DFT results

formula	symmetry	system	theory	largest long-lived local moment along one axis in paramagnetic DMFT [Bohr magnetons]	largest instantaneous local magnetic moment along one axis from DMFT [Bohr magnetons]
CuV2O6	Cmce	double counting: following, kelvin: 600	r2SCAN+DMFT at 600 K, paramagnetic	0.81	0.92